First-principles data

pristine surface of amorphous Al2O3, surface Al atom (bonded to 3 O, and to O of the adsorbate; 0.6 Å below the adsorbate-free surface's top heavy atom) beside reacted EtOH (split into C2H5O (on Al) and H (on O)), coverage = 0.90/nm2 / HSE06 ΔSCF on r²SCAN+rVV10 geometries (remark: one small patch, and a learned potential made the glass; its calibration, in a metal, may not carry over; other products may be lower) / Al 2p3/2 binding energy (referenced to the vacuum level of the adsorbate-free surface, calibrated to one measured line): 79.93 eV
bare AlN(10-10), surface Al atom (bonded to 3 N, and to Cl of the adsorbate; 0.1 Å below the adsorbate-free surface's top heavy atom) beside reacted SiHCl3 (split into Cl2HSi (on Al and N) and Cl (on Al)), coverage 1.08 per nm² / HSE06 ΔSCF on r²SCAN+rVV10 geometries (remark: its lab check passed, but had no case like this; its calibration, in a metal, may not carry over; other products may be lower) / Al 2p3/2 binding energy (referenced to the vacuum level of the adsorbate-free surface, calibrated to one measured line): 77.91 eV